Computed values

Crystal  Case  Functional  Remark  Result
TiN(100) (clean surface)  Mo(CO)6 adsorbed on a full inhibitor layer of 1,3-dimethylimidazol-2-ylidene (bound by IMe → C5H7N2* + ½ H2; 3.4 per nm²), in-plane cell area 1.78 nm²  r2SCAN+rVV10  its electronic state is in doubt; the adsorbed precursor is ionized, so this holds only at about one per cell  minimum interatomic distance between O of the adsorbed molecule and H of the inhibitor layer 2.52 Å; height of the precursor Mo atom above the topmost heavy atom of the undisturbed layer 2.0 Å; net molecular charge in the adsorbed state (Bader partitioning) -0.43 e
bare NiAl(110)  butanethiol adsorbed, 0.92 nm² cell  RPBE//r2SCAN+rVV10  not checked against measurements  non-dissociative adsorption energy (negative if bound) 0.14 eV
bare Mo(110) slab  tricarbonyl(trimethylenemethane)ruthenium adsorbed on a full inhibitor layer of ethanol (bound by EtOH → C2H5O* + ½ H2; 5.9 per nm²), less one molecule per cell,, 1.54 nm² supercell, gas pressure 10 Pa  transition-state theory on rev-vdW-DF2//r2SCAN+rVV10  not checked against measurements; it binds more strongly between the inhibitors; the reference layer relaxed to a lower form; with estimated vibrations  log10 of the equilibrium fractional coverage of the molecular (non-dissociated) precursor state at 250 °C, ignoring its reactions -12.6
hydroxylated monoclinic ZrO2(-111), with 4.5 bridging OH per nm², carrying the product of Ru(chd)(CO)3 → Ru(chd)(CO)2* + CO  reaction Ru(chd)(CO)2* + H2 → Ru(chd)(CO)2(H2) (which leaves the surface), in-plane cell area 1.33 nm²  HSE06-D3(BJ)//r2SCAN+rVV10  not checked against measurements  E<sub>TS</sub> − E<sub>IS</sub>, with the adsorbed state as initial state (IS) 0.82 eV; E<sub>TS</sub> relative to the separated reactants 0.67 eV; energy change of reaction from isolated reactants to adsorbed products 0.13 eV; overall reaction energy, separated reactants to separated products 0.94 eV; byproduct desorption energy, E<sub>des</sub> 0.81 eV
bare Cu(111) slab  reaction Ru(C6H6)(chd) → C12H13Ru* + H* (by C-H scission; Ru(C6H6)(chd) = (benzene)(1,3-cyclohexadiene)ruthenium), in-plane cell area 0.88 nm²  optB88-vdW//r2SCAN+rVV10  not checked against measurements  adsorbed-product state energy with respect to the isolated reactants (with annealing of the surface) -0.52 eV
amorphous WO3 with 4.1 OH per nm² (a model of tungsten's native oxide), carrying the product of O-H* + Ru(EtCp)(NC4H4) → O-Ru(EtCp)* + pyrrole  reaction Ru(EtCp)* + H2 → RuH* + EtCpH, 1.46 nm² cell, gas at 10 Pa  transition-state theory on rev-vdW-DF2//r2SCAN+rVV10  not checked against measurements; a lower path may exist; includes a rearrangement of the surface; one patch of a glass that a learned potential made; the reference surface relaxed to a lower form; with estimated vibrations  Arrhenius parameter E<sub>a</sub> for the rate constant from the adsorbed state at 250 °C 1.37 eV; log10 of the forward rate constant from the adsorbed state (s⁻¹) at 250 °C -0.1; log10 of the one-way (forward) rate per site in s⁻¹ at 250 °C, with no reverse reaction -7.1
bare W(110)  reaction Mo(cht)(CO)3 → Mo(cht)(CO)2* + CO* (Mo(cht)(CO)3 = tricarbonyl(cycloheptatriene)molybdenum) at a full inhibitor layer of ethanol (bound by EtOH → C2H5O* + ½ H2; 6.7 per nm²), 1.48 nm² cell, gas at 10 Pa  transition-state theory on optB88-vdW//r2SCAN+rVV10  not checked against measurements; a higher saddle may lie on the way; a spectator ligand has slipped on or left its metal; from a constrained structure, not a true saddle; other bonds change too; the inhibitors move aside, over an unknown barrier; the top is only an upper limit; the top may be a constrained point on the way into the layer; with estimated vibrations  log10 of the site-normalized net reaction rate in s⁻¹ at 150 °C, with competing channels neglected -32.1; log10 of the site-normalized net reaction rate in s⁻¹ at 250 °C, with competing channels neglected -26.9; log10 of the site-normalized net reaction rate in s⁻¹ at 350 °C, with competing channels neglected -23.3
AlN(0001), with NH2 on three in four of the top Al atoms and NH3 on the rest, carrying the product of N-H* + Ru(cymene)(chd) → N-Ru(cymene)(chd·H)*  reaction Ru(cymene)(chd·H)* + H2 → RuH(cymene)* + chd·H2, 1.00 nm² supercell, gas pressure 10 Pa  transition-state theory on HSE06-D3(BJ)//r2SCAN+rVV10  not checked against measurements; a higher saddle may lie on the way; a lower path may exist; the polar slab has an unscreened field; the precursor's own reaction is doubtful; with estimated vibrations  log10 of the site-normalized net reaction rate in s⁻¹ at 150 °C, with competing channels neglected -6.7; log10 of the site-normalized net reaction rate in s⁻¹ at 250 °C, with competing channels neglected -4.4; log10 of the site-normalized net reaction rate in s⁻¹ at 350 °C, with competing channels neglected -2.9; log10 of the site-normalized net reaction rate in s⁻¹ at 450 °C, with competing channels neglected -1.8
OH-terminated wurtzite ZnO(0001) with a bridging hydroxyl density of 5.6 nm⁻²  reaction HfCl4 → HfCl3* + Cl* at a full inhibitor layer of butanethiol (bound by BuSH + OH* → C4H9S* + H2O; 5.5 per nm²), less one molecule per cell,, in-plane cell area 1.44 nm²  optB88-vdW//r2SCAN+rVV10  not checked against measurements; the polar slab has an unscreened field; the top may be a constrained point on the way into the layer; the top of the way in, as none of the reaction's own was located  E<sub>TS</sub> relative to the separated reactants 0.45 eV
bare Co(0001) slab  reaction C6H17N2Si* → CH2* + C5H15N2Si* at a full inhibitor layer of bis(dimethylamino)dimethylsilane (bound by SiMe2(NMe2)2 → SiC6H17N2* + ½ H2; 0.7 per nm²), in-plane cell area 1.47 nm²  transition-state theory on rev-vdW-DF2//r2SCAN+rVV10  r2SCAN+rVV10 missed its lab check on layers' densities and losses; the products may lie far above their lowest places; with estimated vibrations  log10 k<sub>r</sub> (reverse reaction, k<sub>r</sub> in s⁻¹) at 250 °C 10.6
β-Si3N4(0001) with 6.0 Si-H and 6.0 NH per nm²  reaction MoF6 → MoF5* + F* (opening one of the surface's Si-N bonds), 1.50 nm² cell  r2SCAN+rVV10  -  Mo–N separation at the saddle point for the bond that forms 2.13 Å; F–Si separation at the saddle point for the bond that forms 1.82 Å; d<sub>TS</sub>(Mo–F) of the bond cleaved in the reaction 2.20 Å; d<sub>TS</sub>(N–Si) of the bond cleaved in the reaction 2.12 Å; lower bound on the saddle-point imaginary frequency 118 cm-1
a-HfO<sub>2</sub> slab with 6.7 surface OH per nm²  trichloro(cyclopentadienyl)hafnium adsorbed on a full inhibitor layer of acetic acid (bound by AcOH + OH* → C2H3O2* + H2O; 6.7 per nm²), less one molecule per cell,, 1.19 nm² supercell, gas pressure 10 Pa  transition-state theory on rev-vdW-DF2//r2SCAN+rVV10  not checked against measurements; one patch of a glass that a learned potential made; with estimated vibrations  log10 of the equilibrium fractional coverage of the molecular (non-dissociated) precursor state at 250 °C, ignoring its reactions -5.1
bare cubic TaN(100), distorted  reaction BuSH → SBu* + H* (by S-H scission, with the H going to the surface's N; BuSH = butanethiol), in-plane cell area 1.54 nm²  optB88-vdW//r2SCAN+rVV10  not checked against measurements; a structure isn't fully relaxed; its electronic state is in doubt; the ideal slab's distortion is peculiar to this cell  energy change of reaction from isolated reactants to adsorbed products -1.34 eV
bare Ru(0001) slab  reaction Hf(NMe2)4 → C8H23HfN4* + H* (by C-H scission; Hf(NMe2)4 = tetrakis(dimethylamido)hafnium) at a full inhibitor layer of butylsilane (bound by SiH3(nBu) → SiC4H10* + H2; 6.3 per nm²), in-plane cell area 1.57 nm²  rev-vdW-DF2//r2SCAN+rVV10  not checked against measurements; a surface atom is drawn up, over an unknown barrier; from a constrained structure, not a true saddle; the inhibitors move aside, over an unknown barrier; the reference layer relaxed to a lower form  E<sub>TS</sub> relative to the separated reactants 6.91 eV; E<sub>TS</sub> − E<sub>IS</sub>, with the adsorbed state as initial state (IS) 7.49 eV; transition-state destabilization by the inhibitor (positive if raised), inhibited minus uninhibited surface at their respective best sites 9.75 eV
wurtzite CoO(0001) with 5.7 bridging OH per nm² (a model of native cobalt oxide)  tetrakis(dimethylamido)hafnium adsorbed on a full inhibitor layer of butylphosphonic acid (bound by BuPO3H2 → PC4H10O3* + H*; 2.8 per nm²), less one molecule per cell,, in-plane cell area 1.40 nm²  optB88-vdW//r2SCAN+rVV10  not checked against measurements; includes a rearrangement of the surface; this method nearly closes the oxide's gap  non-dissociative adsorption energy (negative if bound) -1.60 eV
pristine W-terminated WC(0001) surface  reaction Ru(tmm)(CO)3 → Ru(tmm)(CO)2* + CO* (Ru(tmm)(CO)3 = tricarbonyl(trimethylenemethane)ruthenium), in-plane cell area 0.88 nm²  rev-vdW-DF2//r2SCAN+rVV10  not checked against measurements  energy change of reaction from isolated reactants to adsorbed products -5.56 eV